First-principles data

rVV10 run on Mo₃VS₆Se₂ in P6̄m2, neutral Mo antisite on the S site (site 2 of 3), 36-atom cell (remark: doubtful: the moment doesn't fit the electron count, so bands are partly filled on this k-mesh) finished: density of states within about 0.4 eV of the Fermi level = 0.288 states/eV per atom, spin polarisation near the Fermi level = 21.63 %, net spin moment of the cell = 4.771 μB, largest spin moment on one atom = 1.640 μB
PBEsol run on indium(I) selenide in P6₃/mmc, neutral Se vacancy, 24-atom cell finished: density of states within about 0.4 eV of the Fermi level = 0.370 states/eV per atom
PBEsol run on TiTaMoRh in F-43m, Mn substituting for Mo, 1 in 8 finished: density of states within about 0.4 eV of the Fermi level = 0.623 states/eV per atom
rev-vdW-DF2 run on Sc₈Si₃Te₄Se in R3̄m finished: density of states within about 0.4 eV of the Fermi level = 0.357 states/eV per atom